Calculated properties

Crystal	Symmetry	Case	Functional	Remark	Result
pair of chlorine atoms replacing neighboring selenium atoms on opposite faces of a free-standing 2H-phase WSe₂ monolayer	-	-	HSE06	a lower bound, as the guest's own compounds aren't counted; not checked against measurements	formation energy when neutral (W-rich, with Cl from Cl2 gas) 0.56 eV; formation energy when neutral (Se-rich, with Cl from Cl2 gas) 2.50 eV
Ni(111) with 4.8×10¹⁴ cm⁻² Br adsorbed on the terrace	-	etch step *NiBr + *Br → NiBr2(g) (the Ni is an adatom, and takes Br from the terrace), 0.83 nm^2 surface supercell	rev-vdW-DF2//r²SCAN+rVV10	not checked against measurements; another form of the site takes a further ligand with no barrier	reaction energy (to the adsorbed products, before desorption) -0.55 eV
amorphous oxide of In and Ga in the atomic ratio 1:5	-	Ga atom (bonded to 4 O; 3.63 Å from the defect) (the lower in coupling of 2 such) at an O vacancy holding one H (charge -1; as H on metal; the missing O was bonded to 3 Ga; nearest metals Ga at 1.6 Å, Ga at 1.8 Å, Ga at 2.5 Å, Ga at 3.4 Å and Ga at 3.6 Å)	HSE06 on r²SCAN geometries	such values missed their lab check; a learned potential made the glass; metals trap two of the electrons, and in HSE06 such forms are almost never as stable as charge +1	quadrupole coupling C_Q of ⁷¹Ga 23.8 MHz
adsorbate-free Pt (111) facet	-	surface Pt atom (bonded to 9 Pt, and to O of the adsorbate; level with the adsorbate-free surface's top heavy atom; one of 3 alike) beside intact adsorbed O2, adsorption density 0.94 nm⁻²	r²SCAN ΔSCF on r²SCAN+rVV10 geometries	-	core-level Pt 4f7/2 binding energy (from the Fermi level, calibrated to one measured line) 71.17 eV; core-level Pt 4f7/2 binding-energy shift (relative to the substrate's own line) 0.11 eV; initial-state part of the Pt 4f7/2 shift (relative to the substrate's own line) -0.03 eV; final-state (screening) part of the Pt 4f7/2 shift (relative to the substrate's own line) 0.14 eV
gaseous IrCp(NCMe)	-	name: (acetonitrile)(cyclopentadienyl)iridium	binary-encounter-Bethe (BEB) theory on Hartree-Fock orbitals with an ωB97M-V threshold	not checked against measurements	peak total electron-impact ionization cross section 22.4 Å²; electron energy at the peak of the ionization cross section 76 eV
vacuum-separated Hf₀.₅Zr₀.₅O₂ (112) slab containing 8 cation planes and constructed from the tetragonal structure (space group P42/nmc)	-	indices based on a 3.6 × 3.6 × 5.2 Å unit cell, layered Hf/Zr ordering, 1 adsorbed HCl per face, 37 Å² surface cell	one-shot HSE06 on r²SCAN+rVV10 orbitals and geometries	not checked against measurements; it may have no barrier to the lower form; sensitive to the arrangement of H; only metastable; the k-mesh can miss a band edge	ionisation energy (face with the higher vacuum level) 9.19 eV; ionisation energy (face with the lower vacuum level) 9.05 eV; electron affinity (face with the higher vacuum level) 3.52 eV; electron affinity (face with the lower vacuum level) 3.38 eV; calculated band gap (counting any surface states) 5.7 eV
Al(CH3CH(CH2)CH3)F adsorbed on Al-terminated D023-ZrAl3(110)	-	-	rev-vdW-DF2	-	shortest bond from adsorbate Al to surface Zr 2.81 Å; shortest bond from adsorbate Al to surface Al 2.85 Å; shortest bond from adsorbate F to surface Al 1.87 Å; Al-C bond length within the adsorbate 1.99 Å; longest C-C bond length within the adsorbate 1.54 Å; Al-F bond length within the adsorbate 1.88 Å
BH₃* → BH₂* + H* on Ir(111) precovered with 7.8 Cl/nm²	-	cell cross-section 1.03 nm^2	harmonic transition-state theory on optB88-vdW//rev-vdW-DF2	the same calculation in rev-vdW-DF2 missed its lab check on clean surfaces' barriers; the layer rearranges into a higher form than its reference, and a lower one may exist; the search may have missed a lower arrangement of the layer; the saddle is mainly another motion than the bond's breaking; further bonds break past the saddle	log10 of the forward rate constant in s⁻¹ (200 °C) 11.5; log10 of the forward rate constant in s⁻¹ (300 °C) 11.9; log10 of the forward rate constant in s⁻¹ (400 °C) 12.1
an O vacancy in amorphous Ga-Zn oxide (Ga:Zn = 1:5)	-	mean over samples	r2SCAN	a learned potential made the glass; not checked against measurements; the RPA puts such levels lower in energy	transition level below conduction band (+2/0, between each charge's most stable site) -0.22 eV
scandium trialuminide (Al₃Sc)	Pm-3m	L1_2 phase, under uniaxial tensile stress along [211]	r2SCAN	past the first instability in r2SCAN	strain energy (at 17.5% tensile strain) 176.4 meV/atom; strain energy (at 20% tensile strain) 214.3 meV/atom; strain energy (at 22.5% tensile strain) 253.2 meV/atom; strain energy (at 25% tensile strain) 292.0 meV/atom; strain energy (at 27.5% tensile strain) 329.6 meV/atom
H-containing amorphous SiBCN (8 at.% H, simulated as Si₂₈B₂₄N₅₄C₈H₁₀)	-	reaction Si-C + CH3OH → Si-OCH3 + H-C of one molecule with one Si-C bond, at one 1.93 Å Si–C linkage selected for a low-energy saddle point, target Si bonded to 3 N and 1 C, leaving C to 2 B and 2 Si, with Si–C–X angles of 95°, 112° and 129°	PBE0-D3(BJ) on r²SCAN+rVV10 geometries	the glass is a bond-switching model; this glass's gap and easiest reactions may be those of defects	calculated gap of the cell at Γ (before the molecule comes) 4.30 eV; calculated gap of the cell at Γ (with the molecule beside it, before it reacts) 4.27 eV; calculated gap of the cell at Γ (at the transition state) 4.23 eV; calculated gap of the cell at Γ (in the product) 4.37 eV
alpha-beryllium oxide	-	F_O, total spin moment of 1 μB in the -2 charge state and 0 μB in the -3 charge state, with a metastable structure in the -3 charge state	DD-r²SCAN	one charge is never the lowest (negative U)	mass-weighted displacement ΔQ between the charge states (-2/-3) 2.89 amu^½ Å; largest displacement of an atom between the charge states (-2/-3) 0.47 Å